Compound & Symmetry & System & Method & Remark & Result \\
\hline
orthorhombic FeCo$_{7}$ & No. 65 & - & PBEsol & - & formation energy 0.02 eV/atom \\
tetragonal K$_{3}$NbO$_{4}$ & No. 121 & - & DD-r²SCANH & - & calculated smallest direct gap 7.268 eV \\
trigonal HfMoNb & No. 156 & - & LDA & doubtful: it includes the strain energy of another functional's geometry & formation energy -0.02 eV/atom \\
monoclinic LuAsO$_{4}$ (lutetium arsenate) & No. 14 & - & HSE06 & - & formation energy -2.28 eV/atom \\
Ag2ReCl6 & Fm-3m & - & evGW@r²SCAN & - & onset of strong absorption (10 per μm) 4.763 eV; reflectance at 589 nm 11.38 %; refractive index at 589 nm 2.018; extinction coefficient at 589 nm 0.000; refractive index at 193 nm 1.956; extinction coefficient at 193 nm 0.370 \\
trigonal Tl$_{2}$LiTiCl$_{6}$ & No. 164 & - & PBEsol & without LO-TO splitting & highest zone-center phonon frequency 388 cm-1 \\
C8H12Cl4N4O2V2 & P-1 & - & LDA+U & - & largest spin moment on one atom 1.012 μB \\
CuAu-I-type PtMn & - & +3% biaxial strain parallel to (100), zero out-of-plane strain & PBEsol+DMFT & - & largest lasting moment of a d shell in the paramagnet 3.895 μB; largest instantaneous moment of a d shell 4.004 μB \\
orthorhombic ScAgSnS$_{4}$ & No. 74 & - & PBEsol & - & volume 21.6 Å³/atom \\
Na5InF8 & I-4 & - & r²SCAN & - & volume 11.4 Å³/atom \\
cubic VPt$_{7}$ & No. 225 & - & MEAM (force field) & - & volume 14.8 Å³/atom \\
SnZnAg$_2$STe$_3$ & Cm, No. 8 & -1% (001) biaxial strain & r²SCAN & doubtful: so small a gap may close between the k-points & calculated band gap 0.04 eV \\